the gas-phase dissociation CrS3⁺ (rearranged) → CrS2⁺ (rearranged) + S was studied in ωB97M-V//ωB97X-D3(BJ) (remark: not checked against measurements; unsure, as CCSD(T) disagrees; spin-contaminated), where its dissociation energy at 0 K equals 2.12 eV.